AlB2-type VB2 by PBEsol → D(E) averaged from about 0.4 eV below to about 0.4 eV above E_F 0.406 states/eV per atom
AgBiS2 [R-3m], (11-20) surface, 8.1 Å film by PBE0@PBE → electron affinity χ 3.32 eV
Ta3NbAsP3 [Cm] by PET-OMat-S (machine-learned potential) → E_form -0.84 eV per atom
(010)-oriented VTaO5 surface [P2_1/m], 9.3 Å thick film by r²SCAN → specific surface energy 0.80 J/m^2
RuOsP4 [P2_1/c] by HSE03 (remark: doubtful: it includes the strain energy of another functional's geometry) → enthalpy of mixing ΔH_mix from the Pnnm end members RuP2 and OsP2 -1.913 meV per atom
ReMoS4 [Cm], two-dimensional crystal, 3L by LDA → cleaving energy 0.34 J/m^2
ZrHf [R-3m], Sc-for-Hf substitution, dopant: Sc, 6.25% by PBE → D(E) averaged from about 0.4 eV below to about 0.4 eV above E_F 1.493 states/eV per atom
wurtzite GaAs [P63mc], (10-10) surface, 13.9 Å film by PBE+D3(BJ) → electron affinity χ 4.01 eV [experiment: GaAs (F-43m): electron affinity 4.07 eV (300 K)]